Simulation summary

GeSe [F-43m]
functional: HSE
remark: doubtful: it includes the strain energy of another functional's geometry
energy relative to the Pmma phase: 346.9 meV per atom

TiPt [R-3m]
functional: DFT-LDA
remark: doubtful: it includes the strain energy of another functional's geometry
energy relative to the Pmma phase: 379.8 meV per atom

MoPd [R-3m]
functional: HSE
remark: doubtful: it includes the strain energy of another functional's geometry
energy relative to the Pmma phase: 156.3 meV per atom